DFT results

transition-state theory on RPBE with PBEsol's prefactor run on isolated Au adatom at the B-type step (triangular microfacet) on Hf(0001) (remark: the same calculation in r2SCAN+rVV10 missed its lab check on barriers) finished: rate per path of hopping along the step's foot (25 °C) = 3.4e+06 s⁻¹, rate per path of hopping along the step's foot (100 °C) = 4.2e+07 s⁻¹, rate per path of hopping along the step's foot (250 °C) = 7.2e+08 s⁻¹, rate per path of hopping along the step's foot (400 °C) = 3.5e+09 s⁻¹
transition-state theory on RPBE with r2SCAN+rVV10's prefactor run on a single Ag adatom at a B step (with a triangular microfacet) of Au(111) (remark: the same calculation in r2SCAN+rVV10 missed its lab check on barriers) finished: rate per path of hopping along the step's foot (25 °C) = 1.2e+09 s⁻¹, rate per path of hopping along the step's foot (100 °C) = 5.3e+09 s⁻¹, rate per path of hopping along the step's foot (250 °C) = 2.7e+10 s⁻¹, rate per path of hopping along the step's foot (400 °C) = 6.7e+10 s⁻¹